First-principles data

formula; symmetry; system; method; remark; ΔHf [eV atom⁻¹]
monoclinic HgGeSe; No. 11; -; HSE06 hybrid DFT; doubtful: it includes the strain energy of another functional's geometry; -0.06
Ga5Al3Sb8; Cm; -; SCAN; -; -0.17
orthorhombic CrTlO2Cl2; No. 25; -; rVV10; -; -1.22
rhombohedral ZnPt2Rh; No. 166; -; DFT (PBEsol); -; -0.20
orthorhombic Bi4In8SeS3; No. 21; -; HSE06 hybrid DFT; -; -0.22
Cd3Hg2Se5; Imm2; -; PET-MAD-S 1.6 (machine-learned potential); -; -0.56
Hf4Ru3Ir; I4/mmm; -; DFT (PBEsol); -; -0.78
monoclinic SnTaZrSe6; No. 8; atomically thin sheet, 1-layer; HSE06+D3(BJ); doubtful: it includes the strain energy of another functional's geometry; -0.75
PdFe4Pt2; Cm; -; r2SCAN meta-GGA; doubtful: it includes the strain energy of another functional's geometry; -0.19
rhombohedral AlPdMgBa; No. 160; -; MACE-MPA-0 (machine-learned potential); -; -0.43
Pb3Sn3S2Se4; P-3m1; -; HSE06 hybrid DFT; doubtful: it includes the strain energy of another functional's geometry; -0.49
orthorhombic PdCs2Sb2; No. 63; -; r2SCAN meta-GGA; -; -0.63
tetragonal Al2VTi; No. 139; -; HSE06 hybrid DFT; doubtful: it includes the strain energy of another functional's geometry; -0.40
monoclinic ZnBa2O3; No. 15; -; HSE06 hybrid DFT; doubtful: it includes the strain energy of another functional's geometry; -2.28
tetragonal Mo3Ta2; No. 123; -; PET-OMAD-S (machine-learned potential); -; -0.15
rhombohedral GaIn3Rh3; No. 166; -; WC; doubtful: it includes the strain energy of another functional's geometry; -0.36